First-principles data

According to PBEsol, cubic perovskite CoCaO<sub>3</sub> has a DOS within ~0.2 eV of E<sub>F</sub> of 0.669 states/eV per atom, a degree of spin polarisation around E<sub>F</sub> of -76.58 % and a largest on-site spin moment of 1.770 μB.